DFT results

According to r2SCAN, tetragonal Gd<sub>3</sub>Ag<sub>7</sub>In<sub>2</sub> [I4/mmm] has a volume of 21 Å³/atom. At the PBE level, orthorhombic Cs<sub>2</sub>CdTe<sub>2</sub> [Ibam] shows a volume of 48 Å³/atom.